Simulation summary

rSCAN run on orthorhombic TiMo2TaSi4 (Pmm2), neutral silicon vacancy (V_Si) (next to 2 Mo, 6 Si, 2 Ta and 2 Ti), 32-atom cell finished: DOS near E_F (about ±0.4 eV) = 0.502 states/eV per atom
HSE06 run on tetragonal Ba2IrGaN (P4/mmm) (remark: doubtful: the cell's symmetry or starting geometry may have kept it from a lower structure) finished: DOS near E_F (about ±0.4 eV) = 0.497 states/eV per atom
HSE06 run on Heusler Co2MnGa, nickel substitutional on gallium (Ni_Ga), 25% Ni finished: DOS near E_F (about ±0.4 eV) = 0.295 states/eV per atom, spin polarization near the Fermi level = -17.06 %, net magnetic moment of the simulation cell (spin only) = 30.39 μB, maximum spin magnetic moment on a single atom = 3.958 μB
r2SCAN+D3(BJ)-ATM run on monoclinic Mo2V2S3Se5 (Pm), tantalum substitutional on vanadium (Ta_V) (site 2 of 2), 1 in 4 finished: DOS near E_F (about ±0.4 eV) = 0.493 states/eV per atom
PBEsol run on hexagonal BaGaGe (P-6m2) finished: DOS near E_F (about ±0.4 eV) = 0.510 states/eV per atom
r2SCAN run on tetragonal Mg5Zn (P4/mmm), neutral oxygen interstitial (O_i), 54-atom cell finished: DOS near E_F (about ±0.4 eV) = 0.363 states/eV per atom
r2SCAN run on hexagonal HfZr7N8 (P-6m2), oxygen substitutional on nitrogen (O_N) (site 1 of 4), 12.5% O finished: DOS near E_F (about ±0.4 eV) = 0.283 states/eV per atom
OFR2 run on ScGe (Pnma) finished: DOS near E_F (about ±0.4 eV) = 0.485 states/eV per atom
r2SCAN run on rhombohedral Y4Pd2Ag (R-3m) finished: DOS near E_F (about ±0.4 eV) = 0.750 states/eV per atom
MS-B86bl run on Pd8Ag (C2/m) finished: DOS near E_F (about ±0.4 eV) = 1.550 states/eV per atom
rMS-RPBEl run on Ga3AlSb4 (I222), In substituting for Ga (site 2 of 2), 1 in 9 finished: DOS near E_F (about ±0.4 eV) = 0.389 states/eV per atom
HSE06 run on tetragonal Co8Pt (I4/mmm) finished: DOS near E_F (about ±0.4 eV) = 0.418 states/eV per atom, spin polarization near the Fermi level = -54.18 %, maximum spin magnetic moment on a single atom = 2.048 μB
r2SCAN run on Ir5Sn7 (I4mm), Ga substituting for Sn (site 2 of 3), 1 in 21 finished: DOS near E_F (about ±0.4 eV) = 0.371 states/eV per atom
BEEF-vdW run on TaIr (Pmma), V substituting for Ir (site 2 of 2), 8.33% V finished: DOS near E_F (about ±0.4 eV) = 0.769 states/eV per atom
HISS run on rhombohedral Ti13Mo13SiC25 (R3) finished: DOS near E_F (about ±0.4 eV) = 0.054 states/eV per atom
LDA run on rhombohedral Y2Rh3Ge (R-3m), lanthanum substitutional on yttrium (La_Y), 1 in 8 finished: DOS near E_F (about ±0.4 eV) = 0.531 states/eV per atom